Crystal; Symmetry; Theory; Result; measured
zinc fluoride ZnF2; Pbcn, no. 60; r2SCAN; "density 5.05 g/cm³; energy above competing phases -2556 meV/atom; cohesive energy 3.66 eV/atom"; "ZnF2 (P42/mnm): cohesive energy = 3.63 eV per atom (heats of formation); ZnF2 (tetragonal, P42/mnm): density = 4.84 g/cm³"
hexagonal Y2O2S; P-3m1; r2SCAN; "density 4.89 g/cm³; energy above competing phases -105 meV/atom; cohesive energy 6.89 eV/atom"; density = 4.9 g/cm³ (hexagonal)
yttrium lead telluride Y2PbTe; I41/amd, no. 141; r2SCAN+rVV10; "density 7.09 g/cm³; energy above competing phases -25 meV/atom; cohesive energy 4.80 eV/atom; states at Fermi level 0.14 per eV per atom"; -
V2Ho2O7 pyrochlore; -; r2SCAN; "density 7.32 g/cm³; energy above competing phases 50 meV/atom"; -
wülfingite (ZnO2H2); -; r2SCAN+rVV10; "density 3.21 g/cm³; energy above competing phases 8 meV/atom; cohesive energy 3.71 eV/atom"; density = 3.053 g/cm³ (ε)
Ra5Sb2O2; P4/mmm, no. 123; r2SCAN+rVV10; "density 7.17 g/cm³; energy above competing phases 42 meV/atom; cohesive energy 4.00 eV/atom"; -
CdBeGe2As4; I-4, no. 82; r2SCAN+rVV10; "density 5.30 g/cm³; energy above competing phases 38 meV/atom; cohesive energy 3.35 eV/atom"; -
Ti3SnN; Cmcm; r2SCAN; "density 6.14 g/cm³; energy above competing phases -32 meV/atom; cohesive energy 5.50 eV/atom; states at Fermi level 0.62 per eV per atom"; -